First-principles data

When Y3Mg3Ag2Zn (P-62m) is calculated with r²SCAN, the average atomic basin volume of yttrium from Bader analysis is 18.6 Å3, the average atomic basin volume of magnesium from Bader analysis is 9.8 Å3, the average atomic basin volume of silver from Bader analysis is 40.5 Å3 and the average atomic basin volume of zinc from Bader analysis is 42.5 Å3.